DFT results

formula & symmetry & system & functional & remark & result \\
\hline
Zn4GeSiO8 & I-4 & - & LAK & - & calculated width of the largest electronic gap close to E$_{F}$ 3.115 eV; calculated HOMO-LUMO gap 3.115 eV \\
ordered Mg$_{0.25}$Zn$_{0.75}$O & Cm & N-on-O substitution (NO) (site 1 of 4), under -2.4% of biaxial strain in the (11-20) plane, 1 in 16 & r2SCAN+D3(BJ)-ATM & - & net spin magnetisation per cell 1 μB; max. atomic spin moment m$_{s}$ 0.540 μB \\
FeB-type hafnium monosilicide(010) surface & - & 9.4 Å film & PET-OMAD-S (machine-learned potential) & - & surface energy per unit area 2.00 J/m^2 \\
tin antimonide & P4/mmm & - & PBE & - & ΔH$_{f}$ 0.03 eV per atom \\
MgHg$_{2}$Te$_{3}$(100) surface & I$\bar{4}$m2 & 4.6 Å film & WC & - & conduction band minimum below the vacuum level 3.63 eV \\
ordered GaAl$_{0.5}$In$_{0.5}$O$_{3}$ & Cm & - & SevenNet-l3i5 (machine-learned potential) & - & compression modulus 146 GPa \\
hexagonal gallium mononitride(10$\bar{1}$0) surface & - & 11.0 Å film & LDA & doubtful: it includes the strain energy of another functional's geometry & surface energy per unit area 1.99 J/m^2 \\
3R-moly disulfide & - & atomically thin sheet, 3 layers & PET-MAD-S 1.6+D3(BJ) (machine-learned potential) & - & cleavage energy 0.49 J/m^2 \\